Calculated properties

Within DFT-PBEsol, monoclinic (P21/c) HfO$_{2}$ with Nb on 12.5% of cation sites and N on 6.25% of anion sites (σ = 0, single SQS configuration, Hf$_{28}$Nb$_{4}$O$_{60}$N$_{4}$) (remark: not checked against measurements) is found to have a theoretical E$_{g}$ (counting any defect levels) of 2.78 eV.
Within HSE06 on r²SCAN+rVV10 geometries, polar orthorhombic (Pca21) Hf0.5Zr0.5O2 with Pb on 9.38% of the cation sites and compensating vacancies on 4.69% of the O sites (stress-free, one quasi-random Zr15Hf14Pb3O61 cell, uniform polarization reversal with oxygen crossing the cation planes, through Pbcm) is found to have a theoretical E$_{g}$ (at the transition state) of 3.93 eV.
HfO$_{2}$ + 25 at.% Zr (cation basis), orthorhombic Pbca, antipolar (σ = 0, single SQS configuration, Hf$_{24}$Zr$_{8}$O$_{64}$) was studied in DFT-PBEsol, where its theoretical E$_{g}$ (counting any defect levels) equals 4.06 eV.
Within HSE06 on r²SCAN+rVV10 geometries, the 180° polarization domain wall on (10-10) in wurtzite-structure MgS (zigzag domain wall with the IDB* atomic structure) (remark: not checked against measurements; small changes of the gap are unreliable) is found to have a theoretical E$_{g}$ (of a single domain, on the supercell's k-mesh) of 4.52 eV, a theoretical E$_{g}$ (with the walls, on the supercell's k-mesh) of 4.48 eV, a valence band edge relative to the single-domain value of 0.06 eV and a CBO relative to a single domain of 0.01 eV.
an antiparallel bilayer of SnS2 on GaS in AbbA CbA stacking (sites lettered from the bottom, anions in capitals, strained to a common lattice) was studied in HSE06 on r²SCAN+rVV10 geometries (remark: not checked against measurements), where its theoretical E$_{g}$ equals 1.78 eV.
Sc,Ta co-doped antipolar orthorhombic Pbca Hf$_{0.5}$Zr$_{0.5}$O$_{2}$ with 12.5% Sc and 12.5% Ta on the cation sites (σ = 0, single SQS configuration, Hf$_{12}$Zr$_{12}$Sc$_{4}$Ta$_{4}$O$_{64}$) was studied in r²SCAN+rVV10 (remark: not checked against measurements), where its theoretical E$_{g}$ (counting any defect levels) equals 4.05 eV.
polar orthorhombic (Pca21) Hf$_{0.5}$Zr$_{0.5}$O$_{2}$ with Ti on 6.25% of the cation sites (in-plane lattice fixed to the polar phase's (111) plane at -2% biaxial strain, most stable orientation of this phase, one Hf$_{15}$Zr$_{15}$Ti$_{2}$O$_{64}$ special quasirandom structure) was studied in DFT-PBEsol (remark: not checked against measurements), where its theoretical E$_{g}$ (counting any defect levels) equals 3.07 eV.
Within HSE06 on r²SCAN+rVV10 geometries, iron-doped HfO$_{2}$ in the polar Pca2_1 phase, Fe on 12.5% of cation sites with compensating V_O on 3.12% of O sites (zero stress, single Hf$_{28}$Fe$_{4}$O$_{62}$ SQS cell, homogeneous polarization switching with polar and spacer layers interchanged) (remark: the band's highest image may be no saddle; an electronic state is unsure; another path to the same state is lower) is found to have a theoretical E$_{g}$ (at the transition state) of 3.73 eV.
Within HSE06 on r²SCAN+rVV10 geometries, monoclinic (P21/c) ZrO2 with uncompensated vacancies on 6.25% of the O sites (stress-free, Zr32O60 cell) (remark: not checked against measurements) is found to have a theoretical E$_{g}$ (counting any defect levels) of 1.36 eV.
antipolar orthorhombic (Pbca) HfO2 with Ce on 6.25% of the cation sites (stress-free, one quasi-random Hf30Ce2O64 cell) was studied in r²SCAN+rVV10 (remark: not checked against measurements), where its theoretical E$_{g}$ (counting any defect levels) equals 2.54 eV.
calcium-doped ZrO$_{2}$ in the polar Pca2_1 phase, Ca on 3.12% of cation sites with compensating V_O on 1.56% of O sites ((111)-oriented film at -3% biaxial strain, single Zr$_{31}$CaO$_{63}$ special quasirandom structure, lowest unconstrained polarization-switching path found for 32 formula units) was studied in HSE06 on r²SCAN+rVV10 geometries, where its theoretical E$_{g}$ (at the transition state) equals 5.17 eV.
La-doped wurtzite GaN with La on 16.7% of cation sites ((0001) film, ε$_{xx}$ = ε$_{yy}$ = +2%, single SQS cell (Ga$_{40}$La$_{8}$N$_{48}$)) was studied in HSE06 on r²SCAN+rVV10 geometries (remark: this method missed its lab check), where its theoretical E$_{g}$ (counting any defect levels) equals 2.47 eV.
Within HSE06 on r²SCAN+rVV10 geometries, polar o-phase (Pca21) ZrO$_{2}$ containing uncompensated O vacancies at a site concentration of 3.12% (epitaxial (111) film, in-plane biaxial strain of -2%, Zr$_{32}$O$_{62}$ supercell) (remark: not checked against measurements) is found to have a theoretical E$_{g}$ (counting any defect levels) of 2.29 eV.
Within HSE06 on r²SCAN+rVV10 geometries, ZB ZnO containing 25% calcium (cation basis) (σ = 0, single SQS configuration, Zn$_{36}$Ca$_{12}$O$_{48}$) (remark: this method missed its lab check) is found to have a theoretical E$_{g}$ (counting any defect levels) of 3.08 eV.
Within HSE06 on r²SCAN+rVV10 geometries, NaCl-type SrO is found to have a theoretical E$_{g}$ of 4.81 eV. Experiment gives it a band gap of 5.7 eV.
Sc-doped wurtzite AlN with Sc on 41.7% of cation sites ((0001)-oriented film at +1% biaxial strain, single Al$_{28}$Sc$_{20}$N$_{48}$ special quasirandom structure, lowest unconstrained polarization-switching path found for 48 formula units) was studied in HSE06 on r²SCAN+rVV10 geometries, where its theoretical E$_{g}$ (at the transition state) equals 3.43 eV.
Within r²SCAN+rVV10, antipolar orthorhombic (Pbca) ZrO2 with Y on 12.5% of the cation sites and compensating vacancies on 3.12% of the O sites, with the dopants clustered on neighbouring sites (no external stress, supercell composition Zr$_{28}$Y$_{4}$O$_{62}$) (remark: not checked against measurements) is found to have a theoretical E$_{g}$ (counting any defect levels) of 4.20 eV.
the 180° DW on (110) in o-Hf$_{0.5}$Zr$_{0.5}$O$_{2}$ (Pca21) (with the tetragonal pattern reversed and the polar layers in register, cations ordered in planes that alternate along c) was studied in r²SCAN+rVV10 (remark: not checked against measurements), where its theoretical E$_{g}$ (of a single domain, on the supercell's k-mesh) equals 4.52 eV, its theoretical E$_{g}$ (with the walls, on the supercell's k-mesh) equals 4.54 eV, its valence band edge relative to the single-domain value equals -0.02 eV and its CBO relative to a single domain equals 0.00 eV.
Within HSE06 on r²SCAN+rVV10 geometries, polar orthorhombic (Pca21) ZrO2 with Y on 6.25% of the cation sites and compensating vacancies on 1.56% of the O sites ((001) film at +3% biaxial strain, one quasi-random Zr30Y2O63 cell) (remark: not checked against measurements) is found to have a theoretical E$_{g}$ (counting any defect levels) of 4.84 eV.
Within DFT-HSE06, monoclinic P21/c ZrO$_{2}$ with 18.8% cation-site Gd doping and 4.69% of O sites vacant for charge compensation (σ = 0, single SQS configuration, Zr$_{26}$Gd$_{6}$O$_{61}$) (remark: not checked against measurements; 4f levels left out) is found to have a theoretical E$_{g}$ (counting any defect levels) of 5.26 eV.
ZrO$_{2}$ in the monoclinic P21/c phase (+3% biaxial strain relative to the polar phase's (011) plane, lowest-energy orientation for this phase) was studied in HSE06 on r²SCAN+rVV10 geometries (remark: not checked against measurements), where its theoretical E$_{g}$ equals 5.42 eV.
Within DFT-r2SCAN, the antipolar Pbca phase of HfO$_{2}$ with Co substituted on 6.25% of the cation sites and 3.12% of the O sites vacant for charge compensation (σ = 0, single SQS configuration, Hf$_{30}$Co$_{2}$O$_{62}$) (remark: not checked against measurements) is found to have a theoretical E$_{g}$ (counting any defect levels) of 2.08 eV.
Hf$_{0.5}$Zr$_{0.5}$O$_{2}$ in the monoclinic P21/c phase (in-plane lattice fixed to the polar phase's (001) plane at 0% biaxial strain, most stable orientation of this phase, one Hf$_{16}$Zr$_{16}$O$_{64}$ special quasirandom structure) was studied in HSE06 on r²SCAN+rVV10 geometries (remark: not checked against measurements), where its theoretical E$_{g}$ equals 5.46 eV.
MgO in the rock-salt structure ((001) film coherently strained to VN, space group I4/mmm) was studied in DFT (LDA) (remark: not checked against measurements), where its theoretical E$_{g}$ equals 5.39 eV.